Computed values

## anatase polymorph of TiO₂ with 1 Sc and 1 Ta incorporated substitutionally at Ti sites for every 16 formula units, energetically preferred among the configurations studied, free of stress, space group No. 25 (Pmm2), a ≤ b (ideal anatase host axes)
PBEsol on r²SCAN+rVV10 geometries results
remark: not checked against measurements
mean Born effective charge of Ta along a: 7.24 e
mean Born effective charge of Ta along b: 6.30 e
mean Born effective charge of Ta along c: 6.85 e
mean Born effective charge of O along a: -3.20 e
mean Born effective charge of O along b: -3.18 e
mean Born effective charge of O along c: -2.79 e

## process e⁻ + C₂F₃Br → CFBr⁻ + CF₂ (DEA, gas phase), parent molecule: bromotrifluoroethylene
B2GP-PLYP-D3(BJ)//ωB97X-D3(BJ) results
remark: not checked against measurements
thermochemical threshold energy at 0 K: 2.32 eV

## cubic CaPd₃O₄ (space group Pm3̄n), relaxed using the r2SCAN functional
r²SCAN + Boltzmann transport with a constant relaxation time results
remark: this method missed its lab check on Hall coefficients for a constant mean free path; it has a gap, or nearly one, in some functional, so may be no metal
ordinary weak-field Hall coefficient at 295 K (negative if electron-like): 31.2 ×10⁻¹⁰ m³/C

## tetragonal Mo₂N (dimolybdenum nitride) (space group I4₁/amd), random distribution of nitrogen vacancies, c = 3.1/100 per lattice site, or 9% relative to N sites only, static ions, directional average
r²SCAN + Kubo-Greenwood on PBEsol geometries results
remark: not checked against measurements; the perfect host distorts too; even the perfect host changes shape in PBEsol, so it may not keep this structure
residual resistivity: 56.5 μΩ cm
residual resistivity per defect concentration: 18 μΩ cm per % of sites

## amorphous Ga-Zn mixed oxide with a molar Ga-to-Zn ratio of 1:1, Zn atom (bonded to 3 O at 1.88 to 1.99 Å), non-defective cell, melt-quench realization 2
HSE06 on r²SCAN geometries results
remark: such values missed their lab check; a learned potential made the glass
quadrupole coupling C_Q of ⁶⁷Zn: 44.8 MHz

## 4H-SiC(0001), with one H on each top Si atom, reaction Si-H* + HfCl4 → Si-Cl* + HfHCl3, 0.98 nm² cell, gas at 10 Pa
transition-state theory on rev-vdW-DF2//r²SCAN+rVV10 results
remark: this method missed its lab check on sticking probabilities; on the hexagonally stacked one of this polytype's two terraces
Arrhenius activation energy of the reaction from the adsorbed state (250 °C): 1.56 eV
log10 of the rate constant of the reaction from the adsorbed state in s⁻¹ (250 °C): -3.3
log10 of the reaction probability per collision (250 °C): -17.5

## O at the Σ9 (221)[1-10] symmetric tilt grain boundary in fcc Rh, one solute atom per 0.87 nm²
RPBE results
remark: only its sign in r2SCAN was checked against measurements
Rice-Wang change in the work of separation per solute atom (negative if embrittling) (solute at its most stable site on either fracture surface): -2.39 eV

## an isolated pair of neutral Na and Ag atoms, lowest electronic state found, relative to the separate atoms
scalar-relativistic PBE0 results
remark: not checked against measurements
interaction energy (1.8 Å apart): 1.896 eV
interaction energy (2 Å apart): 0.044 eV
interaction energy (2.2 Å apart): -0.843 eV

## bare Ru(0001) slab, reaction HBpin → B(pin)* + H* (HBpin = pinacolborane), lateral cell area: 1.01 nm²
optB88-vdW//r²SCAN+rVV10 results
remark: not checked against measurements
reaction energy (from the separated reactants to the adsorbed products): -1.62 eV

## gaseous dimethoxydimethylsilane (SiMe2(OMe)2), C atom (bonded to 3 H and O; one of 2 alike), free gas-phase molecule
PBEsol ΔSCF on r²SCAN+rVV10 geometries results
core-level C 1s binding energy (from the vacuum level, calibrated to one measured line): 292.10 eV
core-level C 1s binding-energy shift (relative to C bonded to 4 H in gaseous CH4): 1.26 eV

## AlN (wurtzite), Li content 4.17% and Hf content 8.33% of cation sites, no applied stress, one SQS realization with cell contents Al₄₂Hf₄Li₂N₄₈
HSE06 hybrid DFT results
remark: this method missed its lab check
calculated band gap (counting any defect levels): 4.31 eV

## reaction 2 RuCp2(g) + 3 SiH4(g) → Ru2Si3(s) + 10 C2H2(g) + 6 H2(g)
CCSD(T) with measured sublimation enthalpies and rev-vdW-DF2's formation energy of the solid results
reaction enthalpy at 298 K: 15.32 eV

## substitutional S on Ti sites at the (131) twin boundary of C54-TiSi₂, areal solute density 1/0.73 nm⁻², indices referred to a cell with a < b < c
DFT (PBEsol) results
remark: not checked against measurements
Rice-Wang change in the work of separation per solute atom (negative if embrittling) (solute left where the cleavage finds it): -2.47 eV

## gas-phase reaction AlMe2(OiPr) + HF → AlMe2F + iPrOH
transition-state theory on PBE0-D3(BJ) results
remark: not checked against measurements; the reactants first form a complex; the barrier from the reactants' complex may be much higher; at the collision or kT/h limit
log10 of the rate per molecule in s⁻¹ under 100 Pa of the co-reactant (200 °C): 7.0

## zinc-blende GeSi (space group F-43m), Ni on Ge's site, ordered model, neutral, 1e20 defects/cm³
PBEsol (partly with r²SCAN force constants) + T-matrix and Boltzmann transport results
remark: the same calculation in r2SCAN missed its lab check; rough, as its electronic state depends on the k-points; the real, disordered material conducts heat much less well; the force constants are rough
lattice thermal conductivity at 300 K (with only the defect's mass change): 103 W/(m K)
lattice thermal conductivity at 300 K (with only the defect's force-constant change): 25.7 W/(m K)

## a-SiO₂ with an OH site density of 4.1 sites/nm², reaction O-H* + Ru(chd)(CO)3 → O-Ru(CO)3(chd·H)* (Ru(chd)(CO)3 = tricarbonyl(1,3-cyclohexadiene)ruthenium) at a full inhibitor layer of butylphosphonic acid (bound by BuPO3H2 + OH* → PC4H10O3* + H2O; 3.4 per nm²), 1.45 nm² surface unit cell, gas-phase pressure of 10 Pa
transition-state theory on HSE06-D3(BJ)//r²SCAN+rVV10 results
remark: not checked against measurements; from a constrained structure, not a true saddle; one patch of a glass that a learned potential made; the final products' energy is unknown; the slab has a lower form; with estimated vibrations
log10 of the net rate per site in s⁻¹, ignoring competing reactions (150 °C): -59.4
log10 of the net rate per site in s⁻¹, ignoring competing reactions (250 °C): -48.4
log10 of the net rate per site in s⁻¹, ignoring competing reactions (350 °C): -40.9

## AlN(101̄0) with all Al on-top sites singly occupied by NH₂ and all N on-top sites by H, band of the antisymmetric Hf-N stretch of N bonded to two C and Hf (mixed with the rock of CH3 bonded to N; one mode per cell) at the reacting site after the step N-H* + Hf(NMe2)4 → N-Hf(NMe2)3* + HNMe2, lateral cell size 0.9 nm²
DFT (PBEsol) results
remark: the product may have lower forms
mean length of the stretching bonds: 2.083 Å

## amorphous InGaZnO₄ generated with a cooling rate of 270 K/ps, In atom (bonded to 5 O; 3.58 Å from the defect) at an O vacancy holding one H (charge -1; as H on metal; the missing O was bonded to 2 In and 1 Ga; nearest metals In at 1.8 Å, Ga at 2.1 Å, In at 2.4 Å, In at 3.5 Å and Ga at 3.5 Å)
r2SCAN meta-GGA results
remark: not checked against measurements; a learned potential made the glass; it may ionize in a larger cell; metals trap two of the electrons, and in HSE06 such forms are almost never as stable as charge +1; without the cell's charged background, about 0.2 eV higher per unit of positive charge; with the core hole its sign may differ
initial-state In 1s binding-energy shift (relative to its element's mean in the defect-free film): -0.18 eV
initial-state In 1s binding-energy shift (relative to the same atom without the defect): -0.16 eV

## amorphous In-Ga-Zn-O (In:Ga:Zn = 2:2:1), O atom (neighbours Ga at 1.83 Å (which has 4 O), In at 2.20 Å (6 O), In at 2.27 Å (6 O); H at 2.10 Å; 2.1 Å from the defect) at interstitial H (charge 0; as H on metal; nearest metals In at 2.3 Å, Ga at 2.3 Å, In at 2.4 Å, Ga at 2.4 Å and Ga at 2.9 Å)
r2SCAN meta-GGA results
remark: a learned potential made the glass; this form is never the stable one in HSE06
net s spin on the atom (in its PAW sphere): 0.008 electrons
net p spin on the atom (in its PAW sphere): 0.106 electrons

## clean Si(001)-2×1, strained by −3.0% in its plane, reaction Ga (adatom) + Si (top layer) → Ga (top layer) + Si (adatom) (incorporation of an adatom), 2.22 nm² cell
r²SCAN+rVV10 results
mean length of the Ga atom's bonds to the host (as an adatom): 2.58 Å
mean length of the Ga atom's bonds to the host (in the top layer): 2.36 Å

## amorphous In-Ga-Zn-O (In:Ga:Zn = 3:2:1), O atom (bonded to 2 In and 1 Ga; 3.09 Å from the defect) at an O vacancy (charge 0; the missing O was bonded to 2 In, 1 Ga and 1 Zn; nearest metals Zn at 1.7 Å, Ga at 1.7 Å, In at 2.6 Å, In at 3.0 Å and In at 3.7 Å)
LAK on r²SCAN geometries results
remark: such values missed their lab check; a learned potential made the glass
quadrupole coupling C_Q of ¹⁷O: 5.01 MHz

## reaction cyclo[C(CH3)N(CH3)SiHN(CH3)]* → SiHN(C(CH3)(NCH3))(CH3)* on Ir(111)
harmonic transition-state theory on optB88-vdW//rev-vdW-DF2 results
remark: the same calculation in rev-vdW-DF2 missed its lab check on barriers
log10 of the forward rate constant in s⁻¹ (200 °C): 4.3
log10 of the forward rate constant in s⁻¹ (300 °C): 5.9
log10 of the forward rate constant in s⁻¹ (400 °C): 7.0
log10 of the backward rate constant in s⁻¹ (300 °C): 5.7

## Al(C₂H₅)F₂* → Al(C₂H₅)F* + F* on Al/Ir-terminated IrAl(110)
r²SCAN+rVV10//rev-vdW-DF2 results
remark: this method puts whole depositions too far uphill
reaction energy (each species adsorbed separately): 0.78 eV

## amorphous In-Ga-Zn oxide (In:Ga:Zn = 1:2:1), defect-free
r²SCAN ΔSCF results
remark: such values missed their lab check; a learned potential made the glass
change in the mean binding-energy difference O 1s less Ga 2p (relative to crystalline β-Ga2O3, mean over 4 quenched samples): -0.24 eV
change in the mean binding-energy difference O 1s less Ga 2p (relative to crystalline β-Ga2O3, lowest of 4 quenched samples): -0.27 eV
change in the mean binding-energy difference O 1s less Ga 2p (relative to crystalline β-Ga2O3, highest of 4 quenched samples): -0.20 eV
scatter (1σ) of the change in the mean binding-energy difference O 1s less Ga 2p (over 4 quenched samples): 0.03 eV
change in the mean binding-energy difference O 1s less In 3d (relative to crystalline In2O3, mean over 4 quenched samples): 0.15 eV
change in the mean binding-energy difference O 1s less In 3d (relative to crystalline In2O3, lowest of 4 quenched samples): 0.08 eV

## gaseous BEtCl2, name: dichloro(ethyl)borane
B2GP-PLYP-D3(BJ)//ωB97X-D3(BJ) results
remark: not checked against measurements; the ion is at best metastable
adiabatic electron affinity: 0.02 eV
anion vertical detachment energy: 1.13 eV

## monoclinic hafnia, Ag substituting for Hf (Ag_Hf), charge -3, atom: O with 2 Hf at 1.94 to 2.02 Å and 1 Ag at 2.25 Å, 2.3 Å from the defect
r2SCAN meta-GGA results
Bader charge of O (ground state): -1.23 e
change in the Bader charge of O (from the perfect crystal): 0.06 e

## gaseous Ga(OSiH3), name: (siloxo)gallium
ωB97M-V//ωB97X-D3(BJ) results
remark: not checked against measurements; more diffuse functions might bind the anion more; the ion is at best metastable
adiabatic electron affinity: -0.08 eV
anion vertical detachment energy: 0.10 eV

## amorphous In-Ga-Zn-O (In:Ga:Zn = 3:1:2), H atom (neighbours In at 1.74 Å (which has 4 O); nearest O at 2.37 and 2.60 Å) at interstitial H (charge -1; as H on metal; nearest metals In at 1.7 Å, Zn at 2.4 Å, Zn at 2.4 Å, Zn at 2.5 Å and In at 2.8 Å)
LAK on r²SCAN geometries results
remark: such values missed their lab check, which had only other elements; a learned potential made the glass; usually not the lowest form at this charge
quadrupole coupling C_Q of ²H: 0.060 MHz
field-gradient asymmetry η: 0.11

## wurtzite AlN with B on 25% of the cation sites, with the dopants confined to every second basal plane, stress-free, Al36B12N48 cell
r2SCAN meta-GGA results
remark: the same calculation in r2SCAN+rVV10 missed its lab check
electromechanical coupling kt²: 5.6 %

## 2H-molybdenum disulphide (space group P6₃/mmc), Zn in an interstitial position (Znᵢ)
r²SCAN+rVV10 with HSE06 band edges results
remark: a further charge may be stable; a lower state may be missing
highest stable charge: 2 e
lowest stable charge: 0.00 e

## an isolated pair of neutral Se and Rh atoms, lowest electronic state found, relative to the separate atoms
scalar-relativistic Hartree-Fock results
remark: not checked against measurements
interaction energy (1.3 Å apart): 42.59 eV
interaction energy (1.4 Å apart): 26.70 eV
interaction energy (1.5 Å apart): 16.65 eV
interaction energy (1.6 Å apart): 10.24 eV
interaction energy (1.8 Å apart): 3.400 eV
interaction energy (2 Å apart): 0.551 eV

## Si-terminated tetragonal WSi₂(112) surface with one Si atom at 0.5 Å depth replaced by Ta
rev-vdW-DF2 results
remark: this method missed its lab check on pure metals
substitution energy (Ta taken from solid Ta, Si returned to solid Si): 1.24 eV
segregation energy (from the like site 4.4 Å deep, negative if this site is favored): -0.28 eV